DFT results

| crystal | symmetry | case | method | electronic density of states near the Fermi level (within about 0.4 eV) [states/eV per atom] |
|---|---|---|---|---|
| Ru3CoNi2Al6 | I4/mmm, no. 139 | neutral V_Ni, 24 atoms per supercell | PBEsol | 0.305 |